compound  case  method  remark  result
NiCl on Al/Ni-terminated NiAl(110) with 7.5 preadsorbed CH3 per nm²  surface cell area 0.94 nm²  r2SCAN+rVV10//rev-vdW-DF2  the same calculation in rev-vdW-DF2 missed its lab check on clean surfaces; the layer rearranges into a lower form than its reference; an adsorbed state may be short-lived  formation energy (against Ni(s), HCl(g) and H2(g)) -0.55 eV; change in adsorption energy from the clean surface (positive if weaker) -0.16 eV
gallium vacancy in the vicinity of the interface between a pseudomorphic Al0.5Ga0.5N layer and GaN(0001)  1.6 Å into the GaN from interface 2, the N face, (000-1), of GaN against Al0.5Ga0.5N, at a site bonded to 4 N, Fermi level at the VBM of GaN, against α-Ga  HSE06  one site in one model; a hybrid's energy for a metal is a doubtful reference; not checked against measurements  formation energy (charge 0) 7.90 eV; formation energy (charge -1) 9.24 eV; formation energy (charge -2) 11.01 eV; formation energy (charge -3) 13.24 eV
MoP(PF3)3 adsorbed on the Mo/N-terminated (001) surface of β-Mo2N  -  rev-vdW-DF2  this method missed its lab check; some starts fell apart, so it may be short-lived  formation energy (against Mo(s), HF(g), PH3(g) and H2(g)) -9.77 eV
CH on IrSi(011) (axes b < a < c), Si termination, precovered with 7.6 Si per nm²  surface cell area 1.57 nm²  RPBE//rev-vdW-DF2  the same calculation in rev-vdW-DF2 missed its lab check on clean surfaces  formation energy (against CH4(g) and H2(g)) 0.24 eV; change in adsorption energy from the clean surface (positive if weaker) -2.01 eV
single-atom C adsorbate on the Rh(100) facet  -  r2SCAN+rVV10//rev-vdW-DF2  the same calculation in rev-vdW-DF2 missed its lab check  formation energy (against CH4(g) and H2(g)) 0.63 eV
SiH2I/Si-terminated CoSi2(111) with an Co precoverage of 5.4 nm⁻²  surface cell area 1.12 nm²  rev-vdW-DF2  this method missed its lab check on clean surfaces  formation energy (against SiH4(g), HI(g) and H2(g)) -3.57 eV; change in adsorption energy from the clean surface (positive if weaker) -1.76 eV
Al(iPr-amd)I adsorbed on Al/Cu-terminated η2-CuAl(001) (axes b < c < a)  iPr-amd: N,N'-diisopropylacetamidinate  rev-vdW-DF2  this method missed its lab check  formation energy (against Al(s), CH4(g), NH3(g), HI(g) and H2(g)) 2.69 eV
Zr(CH3)F3 at Al-terminated ZrAl3(110) (D0₂₃ phase)  -  RPBE//rev-vdW-DF2  the same calculation in rev-vdW-DF2 missed its lab check  formation energy (against Zr(s), CH4(g), HF(g) and H2(g)) -5.15 eV
V_Si near the interface of SiO2 on strain-relaxed Si0.5Ge0.5(001)  4.9 Å deep on the Si0.5Ge0.5 side of interface 2, 2 Ge + 2 Si nearest neighbours, E_F = E_VBM(Si0.5Ge0.5), referenced to elemental Si  HSE06  one site in one model; not converged with the cell's size; not checked against measurements  formation energy (charge +1) 3.07 eV
an N vacancy near the interface of amorphous Al2O3 on amorphous Si3N4  1.2 Å into the amorphous Si3N4 from interface 2, at a site bonded to 3 Si, Fermi level at the VBM of amorphous Si3N4, against N2 molecules  HSE06  one site in one model; the defect moves or rebonds away from this site; not checked against measurements  formation energy (charge +1) 2.33 eV; formation energy (charge 0) 4.78 eV
SiH2Cl adsorbed on Ni/Si-terminated NiSi(111) precovered with 1.9 (EtCp) per nm²  1.54 nm² cell  r2SCAN+rVV10//rev-vdW-DF2  the same calculation in rev-vdW-DF2 missed its lab check on clean surfaces  formation energy (against SiH4(g), HCl(g) and H2(g)) -1.91 eV
interstitial H defect in the near-interface region of an amorphous Al2O3/bixbyite In2O3(001) stack  1.3 Å into the bixbyite In2O3 from interface 2, bonded to 1 O at charge +1, bonded to 1 In at charge -1, Fermi level at the VBM of bixbyite In2O3, against H2 molecules  HSE06  one site in one model; its depth differs with its charge; not checked against measurements  formation energy (charge -1) 4.94 eV